Simulation summary

* Sc3O (P6322): r2SCAN meta-GGA formation energy -1.57 eV per atom